When a neutral Cu vacancy (site 2 of 3) in AuCu5Zn2 in Pbam (32-atom cell, from the pure elements) is calculated with PBEsol, the formation energy is 0.92 eV. When KRb4AuO2Te in P4/mmm is calculated with r²SCAN+rVV10 (remark: doubtful: it includes the strain energy of another functional's geometry), the ΔEf is -1.20 eV per atom.